| Formula | Space group | System | Theory | Remark | Result | measured |
|---|---|---|---|---|---|---|
| Al2Ga2InN5 | #44 | v_{Ga}[0] center, cell size N_atoms = 30 | r2SCAN+rVV10 | - | computed gap between filled and empty levels 0.595 eV | - |
| ordered Sn0.25Si0.75 | #59 | v_{Sn}[0] center, cell size N_atoms = 32 | HSE06 hybrid DFT | - | computed gap between filled and empty levels 0.000 eV | - |
| InSiTe3 | #162 | Re_{Si} center, dopant: Re, 16.7% | HSE06 hybrid DFT | doubtful: the k-mesh, or the interpolation on it, may be too coarse | computed gap between filled and empty levels 0.183 eV | - |
| Ge3Si | Pm | neutral Si vacancy (site 4 of 4), 64-atom cell | GFN1-xTB (tight binding) | - | computed gap between filled and empty levels 0.000 eV | - |
| K2ThF6 | P-62m | O substituting for F (10-fold site), 8.33% O | r2SCAN meta-GGA | - | computed gap between filled and empty levels 2.209 eV | - |
| trigonal GeSb4Te7 | - | - | DFT-LDA | - | computed gap between filled and empty levels 0.197 eV; computed widest gap near the Fermi level 0.236 eV | GeSb4Te7 (amorphous): optical gap 0.5 eV (film, optical transmission) |
| stannite CdCu2GeSe4 | - | Sb_{Cd} center, 1 out of 5 | r2SCAN0 | - | computed gap between filled and empty levels 1.650 eV; net spin moment of the cell 1 μB; largest spin moment on one atom 0.335 μB | - |
| SnGe7SeTe7 | #1 | Se_{Ge}[0] center (site 7 of 7), cell size N_atoms = 32 | HSE06 hybrid DFT | - | computed gap between filled and empty levels 0.000 eV | - |
| Al2In2NP3 | #156 | v_{N}[0] center, cell size N_atoms = 32 | DFT (PBEsol) | - | computed gap between filled and empty levels 0.000 eV | - |
| V3MgO4F4 | #6 | - | DFT (PBEsol) | - | computed gap between filled and empty levels 0.038 eV | - |
| ordered In0.875Al0.125As | #160 | v_{As}[0] center (site 7 of 8), cell size N_atoms = 48 | HSE06 hybrid DFT | - | computed gap between filled and empty levels 0.000 eV; largest spin moment on one atom 0.097 μB | - |
| InAlPSb | R3m | neutral In-on-Al antisite (next to 3 P and 1 Sb), 32-atom cell | SOGGA | - | computed gap between filled and empty levels 0.000 eV | - |
| Nb5TaP6 | #5 | Se_{P} center (site 1 of 4), 1 out of 18 | HSE06 hybrid DFT | - | computed gap between filled and empty levels 0.000 eV | - |
| Sr2ZnAsBi | #2 | - | DFT (PBEsol) | - | computed gap between filled and empty levels 0.080 eV | - |
| Sr2As | #139 | Ge_{As} center, 1 out of 10 | MS1 | - | computed gap between filled and empty levels 0.000 eV | - |
| Al2SSe2 | #109 | P_{S} center, 1 out of 6 | r2SCAN meta-GGA | - | computed gap between filled and empty levels 1.053 eV | - |
| chalcopyrite InCuSe2 | #122 | - | SOGGA | - | computed gap between filled and empty levels 0.015 eV | - |
| LT-PtTiGe | - | Bi_{Pt} center, dopant: Bi, 12.5% | HSE06 hybrid DFT | doubtful: the moment doesn't fit the electron count, so bands are partly filled on this k-mesh | computed gap between filled and empty levels 0.000 eV; net spin moment of the cell 3.25 μB; largest spin moment on one atom 0.803 μB | - |
| RuKTeO6 | #149 | - | SOGGA11 | not the ground state; doubtful: the moment doesn't fit the electron count, so bands are partly filled on this k-mesh | computed gap between filled and empty levels 0.000 eV | - |
| Sc5Y3N8 | #8 | N_{i}[0] center, cell size N_atoms = 32 | BEEF-vdW | - | computed gap between filled and empty levels 0.000 eV | - |
| Pb2STe | Pmc21 | Bi substituting for Pb (6-fold site), 1 in 16 | r2SCAN meta-GGA | - | computed gap between filled and empty levels 0.000 eV | - |
| FrHPo | #38 | S_{Po} center, 1 out of 12 | DFT (PBEsol) | - | computed gap between filled and empty levels 0.000 eV | - |
| TiPdSi | Pnma | - | HISS | - | computed gap between filled and empty levels 0.000 eV | - |
| scheelite-type UGeO4 | - | Ge_{U}[0] center, cell size N_atoms = 24 | r2SCAN meta-GGA | - | computed gap between filled and empty levels 0.102 eV | - |
| ScGeSb3Te7 | P3m1 | neutral Ge-on-Te antisite (site 2 of 7), 36-atom cell | HSE06 hybrid DFT | - | computed gap between filled and empty levels 0.000 eV; net spin moment of the cell 0.000 μB; largest spin moment on one atom 0.000 μB | - |
| ordered FeTe1.5Se0.5 | #6 | Mn_{Fe} center (next to 2 Se and 4 Te), 1 out of 8 | mBEEF | doubtful: the moment doesn't fit the electron count, so bands are partly filled on this k-mesh | computed gap between filled and empty levels 0.000 eV | - |
| Cd2Zn2SSe3 | P3m1 | As substituting for Se (next to 4 Zn), 1 in 12 | DD-r2SCANH | - | computed gap between filled and empty levels 0.000 eV | - |
| ordered InAs0.75Sb0.25 | #25 | F_{i}[0] center, cell size N_atoms = 32 | HSE06 hybrid DFT | - | computed gap between filled and empty levels 0.000 eV | - |
| Ga5N2PAs2 | Cm | neutral As vacancy (site 2 of 2), 30-atom cell | B1WC | doubtful: the moment doesn't fit the electron count, so bands are partly filled on this k-mesh | computed gap between filled and empty levels 0.000 eV; net spin moment of the cell 1.5 μB; largest spin moment on one atom 0.196 μB | - |
| Ga2O3 | #194 | F_{i}[0] center, cell size N_atoms = 40 | DFT (PBEsol) | - | computed gap between filled and empty levels 0.140 eV | - |
| ZnNaP | #194 | Al_{Zn} center, 1 out of 8 | DD-RSH-CAM | - | computed gap between filled and empty levels 0.000 eV | - |
| Ga5InP3As3 | #156 | v_{Ga}[0] center (site 5 of 5), cell size N_atoms = 36 | DFT-LDA | - | computed gap between filled and empty levels 0.000 eV | - |